First-principles data

Ta3NbP4 (space group Cm, monoclinic) | DFT-r2SCAN | crystal density 10.22 g/cm^3 | avg. NN distance r_NN 2.504 angstrom | unit-cell parameter a 6.389 angstrom | b-axis length 8.677 angstrom | unit cell dimension c 4.731 angstrom | lattice angle β of the conventional cell 109.7 °
CaZn2AlSi (space group I-4m2, tetragonal), neutral Zn on the Si site (ZnSi), calculated in a cell of 25 atoms | DFT-HSE06 | density of states within about 0.4 eV of the Fermi energy 0.211 states/eV per atom
BaMgPb (space group P4/nmm, tetragonal) | HSE12 | volume per atom 34.1 Å^3/atom
TaNb3Co8 (space group P3m1), neutral Co vacancy (site 2 of 4), 36-atom cell, from the pure elements | DFT-PBEsol | defect formation energy 2.22 eV
Bi3SbTe6 (space group P21/m), (010) surface, 8.6 Å film | DFT-r2SCAN | ionization potential (IP) 5.16 eV
YFePdSi2(100) surface (space group I-4m2, tetragonal), 9.9 Å thick layer | HISS (remark: doubtful: it includes the strain energy of another functional's geometry) | surface formation energy 0.82 J/m^2
MnPt3Sb8(0001) surface (space group R-3, rhombohedral), 11.1 Å thick layer | DFT-HSE06 (remark: not the ground state) | calculated band-gap energy 0.00 eV
niobium ditelluride (NbTe2) (space group P6_3/mmc, hexagonal), 2D form, 3L | r2SCAN+D3(BJ) | density of states within about 0.2 eV of the Fermi energy 0.669 states/eV per atom
BaSrNiSbO6 (space group F-43m, cubic) | TM | formation energy from the elements -2.08 eV per atom
CuInO3(11-20) surface (space group R3m, rhombohedral), 10.2 Å thick layer | MACE-MPA-0 (machine-learned potential) (remark: doubtful: the cells may differ in a second way, such as a distortion that only some of them made, so their differences needn't come from the stated change) | surface formation energy 0.52 J/m^2
Ru4Rh3Ni (space group P-6m2), (11-20) surface, 4.0 Å film | DFT-r2SCAN | density of states within about 0.2 eV of the Fermi energy 1.075 states/eV per atom | spin polarization P close to the Fermi level 4.60 % | maximum spin magnetic moment on a single atom 0.995 μB
CaNiAsN (space group P4/nmm), (100) surface, 7.3 Å film | DFT-HSE06 | density of states within about 0.2 eV of the Fermi energy 0.386 states/eV per atom
SrAg4In8 (space group C2/m, monoclinic), neutral In monovacancy (VIn) (14-fold site), pure-element reservoirs, 26-atom supercell | MS0 (remark: doubtful: it includes the strain energy of another functional's geometry) | defect formation energy 0.55 eV
LiH2N, neutral H monovacancy (VH) in a sheet, calculated in a cell of 48 atoms | TM | calculated gap between the highest occupied and lowest unoccupied levels 0.986 eV
PdSe6Br2 (space group P-1), neutral Se vacancy (site 2 of 3), 27-atom cell, from the pure elements | rVV10 | defect formation energy 0.99 eV
Hf4AlP(100) surface (space group I422, tetragonal), 16.3 Å thick layer | DFT-HSE06 (remark: doubtful: it includes the strain energy of another functional's geometry) | surface formation energy 2.51 J/m^2
KNaTa2O6 (space group Fm-3m, cubic) | DFT-HSE06 | calculated largest E_g near the Fermi energy 3.588 eV | calculated gap between the highest occupied and lowest unoccupied levels 3.588 eV
LaH2Cl, neutral La monovacancy (VLa) in a sheet, pure-element reservoirs, 72-atom supercell | DFT-HSE06 (remark: doubtful: it includes the strain energy of another functional's geometry) | defect formation energy 9.53 eV
TiFeSi (space group P-62m), neutral Fe vacancy, 27-atom cell, from the pure elements | PET-OMat-S (machine-learned potential) | defect formation energy 1.99 eV
Ba3Hf2O7 (space group I4/mmm), Sc substituting for Hf, 1 in 4 | SCAN | maximum spin magnetic moment on a single atom 0.167 μB
Pt3Pd7(100) surface (space group C2/m, monoclinic), 20.6 Å thick layer | DFT-HSE06 | calculated band-gap energy 0.00 eV
cristobalite silicon dioxide (space group P4_12_12, tetragonal), neutral Si monovacancy (VSi), calculated in a cell of 24 atoms | GW (G0W0@r2SCAN) (remark: doubtful) | calculated largest E_g near the Fermi energy 3.208 eV; vs lab value: undoped SiO2 (quartz, P3121): band gap 9.0 eV (approximate)
PtSi (space group I4/mcm), (100) surface, 8.2 Å film | DFT-PBEsol | density of states within about 0.2 eV of the Fermi energy 0.385 states/eV per atom
Ta2WMoS8 (space group Imm2), O substituting for S (site 3 of 4), 1 in 16 | r2SCAN+D3(BJ) | density of states within about 0.4 eV of the Fermi energy 0.284 states/eV per atom